Calculated properties

r2SCAN+U run on TaCrGaO₆ (P4₂nm) finished: Vzz(Ga) = 1.95 ×10²¹ V/m², gallium electric field gradient (EFG) asymmetry parameter = 0.43, magnitude of the Ga quadrupole coupling constant = 8.04 MHz, highest zero-field quadrupole resonance frequency of the Ga nuclei = 4.14 MHz, Vzz(Cr) = -8.50 ×10²¹ V/m², chromium electric field gradient (EFG) asymmetry parameter = 0.39